Simulation summary

[r2SCAN meta-GGA] ZnYAsO (P4/nmm, #129): rms displacement of Y along c at 298 K = 0.084 angstrom, 298 K rms displacement ⟨u_⊥c²⟩^(1/2) of yttrium atoms = 0.077 angstrom, rms displacement of Zn along c at 298 K = 0.121 angstrom, 298 K rms displacement ⟨u_⊥c²⟩^(1/2) of zinc atoms = 0.101 angstrom, rms displacement of As along c at 298 K = 0.091 angstrom, 298 K rms displacement ⟨u_⊥c²⟩^(1/2) of arsenic atoms = 0.097 angstrom
[r2SCAN meta-GGA] Ti3Ni4Bi2Sb2 (I-42m): rms displacement of Sb along c at 298 K = 0.077 angstrom, 298 K rms displacement ⟨u_⊥c²⟩^(1/2) of antimony atoms = 0.065 angstrom
[r2SCAN meta-GGA] ZrLaBaN3 (P21/m, #11): root-mean-square displacement of zirconium atoms along a at 298 K = 0.073 angstrom, rms vibrational amplitude of Zr in the b direction at 298 K = 0.063 angstrom, rms displacement of Zr along c at 298 K = 0.064 angstrom, root-mean-square displacement of nitrogen atoms along a at 298 K = 0.086 angstrom, rms vibrational amplitude of N in the b direction at 298 K = 0.099 angstrom, rms displacement of N along c at 298 K = 0.094 angstrom
[r2SCAN+rVV10] C4H14F2N2O10P2U2 (P-1, #2): root-mean-square displacement of nitrogen atoms along a at 298 K = 0.128 angstrom, rms vibrational amplitude of N in the b direction at 298 K = 0.149 angstrom, rms displacement of N along c at 298 K = 0.154 angstrom, root-mean-square displacement of hydrogen atoms along a at 298 K = 0.206 angstrom, rms vibrational amplitude of H in the b direction at 298 K = 0.209 angstrom, rms displacement of H along c at 298 K = 0.199 angstrom
[r2SCAN+rVV10] TbCsS2 (R-3m, #166): rms displacement of Cs along c at 298 K = 0.112 angstrom, 298 K rms displacement ⟨u_⊥c²⟩^(1/2) of cesium atoms = 0.131 angstrom, rms displacement of Tb along c at 298 K = 0.092 angstrom, 298 K rms displacement ⟨u_⊥c²⟩^(1/2) of terbium atoms = 0.083 angstrom, rms displacement of S along c at 298 K = 0.093 angstrom, 298 K rms displacement ⟨u_⊥c²⟩^(1/2) of sulfur atoms = 0.093 angstrom
[r2SCAN meta-GGA] Sn3Ba4O10 (I4/mmm, #139): rms displacement of Ba along c at 298 K = 0.072 angstrom, 298 K rms displacement ⟨u_⊥c²⟩^(1/2) of barium atoms = 0.078 angstrom, rms displacement of Sn along c at 298 K = 0.055 angstrom, 298 K rms displacement ⟨u_⊥c²⟩^(1/2) of tin atoms = 0.052 angstrom, rms displacement of O along c at 298 K = 0.090 angstrom, 298 K rms displacement ⟨u_⊥c²⟩^(1/2) of oxygen atoms = 0.092 angstrom
[r2SCAN meta-GGA] Li5NbO5 (C2/c): root-mean-square displacement of lithium atoms along a at 298 K = 0.106 angstrom, rms vibrational amplitude of Li in the b direction at 298 K = 0.117 angstrom, rms displacement of Li along c at 298 K = 0.106 angstrom, root-mean-square displacement of niobium atoms along a at 298 K = 0.066 angstrom, rms vibrational amplitude of Nb in the b direction at 298 K = 0.066 angstrom, rms displacement of Nb along c at 298 K = 0.066 angstrom
[r2SCAN meta-GGA] PdSiF6 (R-3, #148): rms displacement of Pd along c at 298 K = 0.081 angstrom, 298 K rms displacement ⟨u_⊥c²⟩^(1/2) of palladium atoms = 0.082 angstrom, rms displacement of Si along c at 298 K = 0.074 angstrom, 298 K rms displacement ⟨u_⊥c²⟩^(1/2) of silicon atoms = 0.078 angstrom, rms displacement of F along c at 298 K = 0.109 angstrom, 298 K rms displacement ⟨u_⊥c²⟩^(1/2) of fluorine atoms = 0.104 angstrom
[r2SCAN+rVV10] Ta2FeS6 (Cm, #8): root-mean-square displacement of sulfur atoms along a at 298 K = 0.078 angstrom, rms vibrational amplitude of S in the b direction at 298 K = 0.079 angstrom, rms displacement of S along c at 298 K = 0.092 angstrom
[r2SCAN meta-GGA] Sc2Ba2O5 (Pnma, #62): root-mean-square displacement of oxygen atoms along a at 298 K = 0.098 angstrom, rms vibrational amplitude of O in the b direction at 298 K = 0.091 angstrom, rms displacement of O along c at 298 K = 0.094 angstrom
[r2SCAN+rVV10] C4H4BrN2NaO3 (C2/c, #15): root-mean-square displacement of hydrogen atoms along a at 298 K = 0.183 angstrom, rms vibrational amplitude of H in the b direction at 298 K = 0.232 angstrom, rms displacement of H along c at 298 K = 0.190 angstrom, root-mean-square displacement of bromine atoms along a at 298 K = 0.142 angstrom, rms vibrational amplitude of Br in the b direction at 298 K = 0.151 angstrom, rms displacement of Br along c at 298 K = 0.139 angstrom
[r2SCAN meta-GGA] Sr6CaZrB6O18 (R-3, #148): rms displacement of B along c at 298 K = 0.081 angstrom, 298 K rms displacement ⟨u_⊥c²⟩^(1/2) of boron atoms = 0.083 angstrom, rms displacement of O along c at 298 K = 0.095 angstrom, 298 K rms displacement ⟨u_⊥c²⟩^(1/2) of oxygen atoms = 0.104 angstrom
[r2SCAN meta-GGA] LaOTeSe2 (P4/nmm, #129): rms displacement of La along c at 298 K = 0.103 angstrom, 298 K rms displacement ⟨u_⊥c²⟩^(1/2) of lanthanum atoms = 0.077 angstrom, rms displacement of O along c at 298 K = 0.107 angstrom, 298 K rms displacement ⟨u_⊥c²⟩^(1/2) of oxygen atoms = 0.083 angstrom, rms displacement of Te along c at 298 K = 0.100 angstrom, 298 K rms displacement ⟨u_⊥c²⟩^(1/2) of tellurium atoms = 0.099 angstrom
[r2SCAN+U] Mn2SnO4 (Imma): root-mean-square displacement of manganese atoms along a at 298 K = 0.083 angstrom, rms vibrational amplitude of Mn in the b direction at 298 K = 0.080 angstrom, rms displacement of Mn along c at 298 K = 0.081 angstrom, root-mean-square displacement of tin atoms along a at 298 K = 0.071 angstrom, rms vibrational amplitude of Sn in the b direction at 298 K = 0.057 angstrom, rms displacement of Sn along c at 298 K = 0.064 angstrom
[r2SCAN meta-GGA] Cu3GeO10P2 (P21/m, #11): root-mean-square displacement of phosphorus atoms along a at 298 K = 0.068 angstrom, rms vibrational amplitude of P in the b direction at 298 K = 0.074 angstrom, rms displacement of P along c at 298 K = 0.069 angstrom, root-mean-square displacement of oxygen atoms along a at 298 K = 0.100 angstrom, rms vibrational amplitude of O in the b direction at 298 K = 0.103 angstrom, rms displacement of O along c at 298 K = 0.093 angstrom
[r2SCAN meta-GGA] Ba3Ga2Al3 (P63/mmc): rms displacement of Ba along c at 298 K = 0.199 angstrom, 298 K rms displacement ⟨u_⊥c²⟩^(1/2) of barium atoms = 0.125 angstrom, rms displacement of Ga along c at 298 K = 0.106 angstrom, 298 K rms displacement ⟨u_⊥c²⟩^(1/2) of gallium atoms = 0.111 angstrom, rms displacement of Al along c at 298 K = 0.107 angstrom, 298 K rms displacement ⟨u_⊥c²⟩^(1/2) of aluminum atoms = 0.106 angstrom
[r2SCAN+U] Mn2Mg3O8 (Cmce, #64): root-mean-square displacement of oxygen atoms along a at 298 K = 0.078 angstrom, rms vibrational amplitude of O in the b direction at 298 K = 0.081 angstrom, rms displacement of O along c at 298 K = 0.080 angstrom
[r2SCAN+rVV10] NaBr·2H2O (P21/c, #14): root-mean-square displacement of hydrogen atoms along a at 298 K = 0.230 angstrom, rms vibrational amplitude of H in the b direction at 298 K = 0.247 angstrom, rms displacement of H along c at 298 K = 0.242 angstrom, root-mean-square displacement of bromine atoms along a at 298 K = 0.172 angstrom, rms vibrational amplitude of Br in the b direction at 298 K = 0.181 angstrom, rms displacement of Br along c at 298 K = 0.165 angstrom
[r2SCAN meta-GGA] LaY7O12 (I212121): root-mean-square displacement of oxygen atoms along a at 298 K = 0.077 angstrom, rms vibrational amplitude of O in the b direction at 298 K = 0.077 angstrom, rms displacement of O along c at 298 K = 0.077 angstrom
[r2SCAN meta-GGA] V2FeSe4 (Cm, #8): root-mean-square displacement of iron atoms along a at 298 K = 0.101 angstrom, rms vibrational amplitude of Fe in the b direction at 298 K = 0.107 angstrom, rms displacement of Fe along c at 298 K = 0.106 angstrom, root-mean-square displacement of vanadium atoms along a at 298 K = 0.082 angstrom, rms vibrational amplitude of V in the b direction at 298 K = 0.089 angstrom, rms displacement of V along c at 298 K = 0.087 angstrom
[r2SCAN meta-GGA] Ga5O8H (P63mc, #186): rms displacement of Ga along c at 298 K = 0.068 angstrom, 298 K rms displacement ⟨u_⊥c²⟩^(1/2) of gallium atoms = 0.059 angstrom, rms displacement of O along c at 298 K = 0.074 angstrom, 298 K rms displacement ⟨u_⊥c²⟩^(1/2) of oxygen atoms = 0.069 angstrom, rms displacement of H along c at 298 K = 0.092 angstrom, 298 K rms displacement ⟨u_⊥c²⟩^(1/2) of hydrogen atoms = 0.193 angstrom
[r2SCAN meta-GGA] SrSb2O6 (P63/mcm): rms displacement of Sr along c at 298 K = 0.077 angstrom, 298 K rms displacement ⟨u_⊥c²⟩^(1/2) of strontium atoms = 0.088 angstrom, rms displacement of Sb along c at 298 K = 0.077 angstrom, 298 K rms displacement ⟨u_⊥c²⟩^(1/2) of antimony atoms = 0.062 angstrom, rms displacement of O along c at 298 K = 0.092 angstrom, 298 K rms displacement ⟨u_⊥c²⟩^(1/2) of oxygen atoms = 0.086 angstrom
[r2SCAN+U] NiBi2O6 (Pnnm, #58): root-mean-square displacement of oxygen atoms along a at 298 K = 0.091 angstrom, rms vibrational amplitude of O in the b direction at 298 K = 0.077 angstrom, rms displacement of O along c at 298 K = 0.085 angstrom
[r2SCAN meta-GGA] Cu3Ba2O5 (Cmmm, #65): root-mean-square displacement of barium atoms along a at 298 K = 0.076 angstrom, rms vibrational amplitude of Ba in the b direction at 298 K = 0.085 angstrom, rms displacement of Ba along c at 298 K = 0.083 angstrom, root-mean-square displacement of copper atoms along a at 298 K = 0.067 angstrom, rms vibrational amplitude of Cu in the b direction at 298 K = 0.063 angstrom, rms displacement of Cu along c at 298 K = 0.097 angstrom
[r2SCAN meta-GGA] Ti2Ni2GaBi (I-42d): rms displacement of Ti along c at 298 K = 0.069 angstrom, 298 K rms displacement ⟨u_⊥c²⟩^(1/2) of titanium atoms = 0.071 angstrom, rms displacement of Ni along c at 298 K = 0.069 angstrom, 298 K rms displacement ⟨u_⊥c²⟩^(1/2) of nickel atoms = 0.069 angstrom, rms displacement of Ga along c at 298 K = 0.069 angstrom, 298 K rms displacement ⟨u_⊥c²⟩^(1/2) of gallium atoms = 0.075 angstrom
[r2SCAN meta-GGA] MgZnSnO4 (Imma): root-mean-square displacement of magnesium atoms along a at 298 K = 0.071 angstrom, rms vibrational amplitude of Mg in the b direction at 298 K = 0.073 angstrom, rms displacement of Mg along c at 298 K = 0.072 angstrom, root-mean-square displacement of zinc atoms along a at 298 K = 0.077 angstrom, rms vibrational amplitude of Zn in the b direction at 298 K = 0.072 angstrom, rms displacement of Zn along c at 298 K = 0.073 angstrom
[r2SCAN meta-GGA] TaZn2N3 (Cmc21, #36): root-mean-square displacement of nitrogen atoms along a at 298 K = 0.075 angstrom, rms vibrational amplitude of N in the b direction at 298 K = 0.075 angstrom, rms displacement of N along c at 298 K = 0.080 angstrom
[r2SCAN+U+rVV10] CoMg3Cl8 (R-3m, #166): rms displacement of Mg along c at 298 K = 0.149 angstrom, 298 K rms displacement ⟨u_⊥c²⟩^(1/2) of magnesium atoms = 0.109 angstrom, rms displacement of Co along c at 298 K = 0.147 angstrom, 298 K rms displacement ⟨u_⊥c²⟩^(1/2) of cobalt atoms = 0.105 angstrom, rms displacement of Cl along c at 298 K = 0.128 angstrom, 298 K rms displacement ⟨u_⊥c²⟩^(1/2) of chlorine atoms = 0.116 angstrom
[r2SCAN meta-GGA] RhGaMgO4 (P4122, #91): rms displacement of Mg along c at 298 K = 0.071 angstrom, 298 K rms displacement ⟨u_⊥c²⟩^(1/2) of magnesium atoms = 0.070 angstrom, rms displacement of Ga along c at 298 K = 0.063 angstrom, 298 K rms displacement ⟨u_⊥c²⟩^(1/2) of gallium atoms = 0.061 angstrom, rms displacement of Rh along c at 298 K = 0.052 angstrom, 298 K rms displacement ⟨u_⊥c²⟩^(1/2) of rhodium atoms = 0.052 angstrom
[r2SCAN+U] Mn2SrF6 (C2/m, #12): root-mean-square displacement of fluorine atoms along a at 298 K = 0.150 angstrom, rms vibrational amplitude of F in the b direction at 298 K = 0.159 angstrom, rms displacement of F along c at 298 K = 0.146 angstrom
[r2SCAN meta-GGA] EuLiPS4 (I41/acd, #142): rms displacement of S along c at 298 K = 0.130 angstrom, 298 K rms displacement ⟨u_⊥c²⟩^(1/2) of sulfur atoms = 0.124 angstrom
[r2SCAN meta-GGA] Sr2BaGe3O9 (P-1, #2): root-mean-square displacement of germanium atoms along a at 298 K = 0.081 angstrom, rms vibrational amplitude of Ge in the b direction at 298 K = 0.081 angstrom, rms displacement of Ge along c at 298 K = 0.079 angstrom, root-mean-square displacement of oxygen atoms along a at 298 K = 0.108 angstrom, rms vibrational amplitude of O in the b direction at 298 K = 0.106 angstrom, rms displacement of O along c at 298 K = 0.099 angstrom